Task: estimate the HSE06-D3(BJ)//r2SCAN+rVV10 with a ωB97M-V cluster correction result for the reaction GeH4(g) → GeH3* + H* (dissociative adsorption) at the two atoms of the upper terrace's last dimer (bare Si and bare Si) on otherwise H-covered Si(001)-2×1 with rebonded SB steps (4.73 nm² cell) (remark: not checked against measurements).
Answer: pre-reaction adsorption energy, negative when bound -0.25 eV and energy of reaction, from isolated reactants to product -2.50 eV

Q: What does HSE06-D3(BJ)//r2SCAN+rVV10 with a ωB97M-V cluster correction give for the etch step (*O)2SiF2 + SF4(g) → (*O)SiF3 + *OSF3 (SF4 breaking the Si-O back bond; once the site has reacted with 1 HF) on α-cristobalite SiO₂(101) surface with 4.9 single silanols/nm² (simulation cell of 1.63 nm²) (remark: not checked against measurements)?
A: The initial-state adsorption energy E_ad (negative for binding) is -0.46 eV and the ΔE_rxn from isolated reactants to product is 0.47 eV.